We ran r2SCAN on cubic double perovskite Ba<sub>2</sub>FeReO<sub>6</sub> and found that its rigidity modulus is 77 GPa and its Young's modulus E is 200 GPa.